Calculations on Nb3N2 (R-3c) with r2SCAN+rVV10 yield a crystal density of 8.24 g/cm3, a formation energy with respect to competing phases of 32 meV per atom, an E_coh of 7.18 eV/atom and an electronic density of states at the Fermi level N(EF) of 0.50 per eV per atom. Calculations on IrPtBe2 (Fm-3m) with r²SCAN yield a crystal density of 15.33 g/cm3, a formation energy with respect to competing phases of -14 meV per atom, an E_coh of 5.84 eV/atom and an electronic density of states at the Fermi level N(EF) of 0.18 per eV per atom. With r²SCAN, we obtain for lutetium scandate (P6_3cm) a crystal density of 6.89 g/cm3, a formation energy with respect to competing phases of 45 meV per atom and an E_coh of 7.19 eV/atom. Calculations on Ti2Fe (I4/mcm) with r²SCAN yield a crystal density of 5.43 g/cm3, an E_coh of 4.68 eV/atom and an electronic density of states at the Fermi level N(EF) of 1.09 per eV per atom. Calculations on Hf5Ti4 (P6_3/mcm) with r²SCAN yield a crystal density of 10.01 g/cm3, a formation energy with respect to competing phases of 48 meV per atom, an E_coh of 5.58 eV/atom and an electronic density of states at the Fermi level N(EF) of 0.72 per eV per atom. Calculations on TiV (Pm-3m) with r²SCAN yield a crystal density of 5.05 g/cm3, a formation energy with respect to competing phases of -86 meV per atom, an E_coh of 4.78 eV/atom and an electronic density of states at the Fermi level N(EF) of 0.62 per eV per atom. Calculations on Hf9CdSn2 (P4/mmm) with GGA-PBEsol yield a crystal density of 13.04 g/cm3, a formation energy with respect to competing phases of 10 meV per atom and an electronic density of states at the Fermi level N(EF) of 0.70 per eV per atom. Calculations on Hf2ZrO3 (P-62m) with r²SCAN yield a crystal density of 10.95 g/cm3, a formation energy with respect to competing phases of 66 meV per atom and an E_coh of 7.30 eV/atom. With r²SCAN, we obtain for TiV4WB2 (Amm2) a crystal density of 7.94 g/cm3, a formation energy with respect to competing phases of 94 meV per atom, an E_coh of 5.90 eV/atom and an electronic density of states at the Fermi level N(EF) of 0.89 per eV per atom. Calculations on MgPd (P4/mmm) with r²SCAN yield a crystal density of 6.93 g/cm3, an E_coh of 3.62 eV/atom and an electronic density of states at the Fermi level N(EF) of 0.323 per eV per atom. With rev-vdW-DF2, we obtain for Ta6CN2 (P312) a crystal density of 15.47 g/cm3, a formation energy with respect to competing phases of -13 meV per atom and an electronic density of states at the Fermi level N(EF) of 0.30 per eV per atom. Calculations on Cu2Mg3S4 (P4_2/nmc) with r²SCAN yield a crystal density of 3.06 g/cm3, a formation energy with respect to competing phases of 73 meV per atom and an E_coh of 3.87 eV/atom. Calculations on Cr3N2 (I4/mmm) (spin-unpolarized) with r2SCAN+rVV10 yield a crystal density of 6.99 g/cm3, an E_coh of 4.49 eV/atom and an electronic density of states at the Fermi level N(EF) of 0.786 per eV per atom. Calculations on Al26Ti6O43 (R-3) with r²SCAN yield a crystal density of 4.19 g/cm3, a formation energy with respect to competing phases of 45 meV per atom, an E_coh of 6.38 eV/atom and an electronic density of states at the Fermi level N(EF) of 0.06 per eV per atom. With r²SCAN, we obtain for FeB-type HfSi (Pnma) a crystal density of 10.13 g/cm3, a formation energy with respect to competing phases of -84 meV per atom, an E_coh of 6.37 eV/atom and an electronic density of states at the Fermi level N(EF) of 0.19 per eV per atom. Measurements on HfSi (Pnma) find a density of 10.27 g/cm³ (FeB type). Calculations on ZrSi3 (Cmcm) with r²SCAN yield a crystal density of 4.40 g/cm3, a formation energy with respect to competing phases of 100 meV per atom, an E_coh of 5.32 eV/atom and an electronic density of states at the Fermi level N(EF) of 0.22 per eV per atom.